r2SCAN + spin-orbit coupling gives hole-type charge carriers in Sr2SnO4 [No. 138] (remark: The holes are so heavy that they may hop rather than move in bands, which the calculation assumes) a thermopower at 900 K for a doping level of 1e+18 cm⁻³ of 866 μV/K, a thermopower at 900 K for a doping level of 1e+19 cm⁻³ of 668 μV/K, a thermopower at 900 K for a doping level of 1e+20 cm⁻³ of 469 μV/K and a thermopower at 900 K for a doping level of 1e+21 cm⁻³ of 273 μV/K.